| Compound | Space group | Case | Method | Remark | Surface energy [J/m²] |
|---|---|---|---|---|---|
| V2AuS4 | Imm2 | (100) surface, 6.3 Å film | WC | doubtful: it includes the strain energy of another functional's geometry | 1.16 |